DFT results

Fe3Co2Pd in P-3m1 was studied in MACE-MPA-0 (machine-learned potential), where its incompressibility equals 190 GPa.

Al2PAs in P3m1, No. 156 (same cell size and shape as Ga2PAs) was studied in GFN1-xTB (tight binding), where its incompressibility equals 45 GPa.

Within MACE-MPA-0 (machine-learned potential), ZnHgBa2O4 in P4/mmm, No. 123 is found to have an incompressibility of 55 GPa.

NbRbO3 in Pm-3m, No. 221 was studied in MACE-MPA-0 (machine-learned potential), where its incompressibility equals 161 GPa.

zincblende ZnSe in F-43m, No. 216 was studied in vdW-DF-cx, where its incompressibility equals 68 GPa. Measurements on it find a bulk modulus of 61.8 GPa.

TlMo3N in Pm-3m, No. 221 (same cell size and shape as Ti3TlN) was studied in PET-OMat-S (machine-learned potential), where its incompressibility equals 208 GPa.

Sr3PBi in Pm-3m, No. 221 was studied in CHGNet 0.3.0 (machine-learned potential), where its incompressibility equals 28 GPa.

Within PET-OMAD-S (machine-learned potential), In4NPAs2 in Pm, No. 6 is found to have an incompressibility of 66 GPa.